Q: What does Boltzmann equation in the hybrid HSE06 give for YAl2N3 in Cmc21?
A: The relative coherence contribution to the lattice thermal conductivity at 300 K (BTE, HSE06) is 1.30 %, the lattice thermal conductivity anisotropy ratio κ_max/κ_min at 300 K (BTE, HSE06) is 1.37, the lattice thermal conductivity along the least conductive direction at 300 K (BTE, HSE06) is 16.09 W/m-K, the mean relative phonon linewidth at 300 K (HSE06) is 0.8 % and the HSE06-BTE ⟨κ_l⟩ at 300 K is 18.79 W/m-K.

Q: What does r2SCAN meta-GGA give for the (01-18) surface plane of TiSnS2 in R-3m?
A: The γ_surf is 0.39 J m⁻².

Q: What does r2SCAN meta-GGA give for Ca2MgPd2 in Immm?
A: The cell volume per atom is 22.6 Å³/atom.

Task: estimate the r2SCAN meta-GGA result for SrAl2H2 in P-3m1.
Answer: total magnetic moment per atom 0.00 μB/atom

In the lab, ZnTiO3 (R-3) shows a band gap of 3.1 eV.
Task: estimate the HSE06 hybrid DFT result for ilmenite-type zinc metatitanate in R-3.
Answer: calculated smallest direct band-gap energy E_g,dir 4.79 eV

Task: estimate the r2SCAN+rVV10 result for Tl2TiO3 in Pnma.
Answer: modulus of rigidity (G) 16 GPa and elastic modulus (E) 42 GPa

Q: What does r2SCAN meta-GGA give for TaBe3 in R-3m?
A: The incompressibility is 170 GPa.

Task: estimate the r2SCAN meta-GGA result for W2Si in I4/mcm.
Answer: incompressibility 299 GPa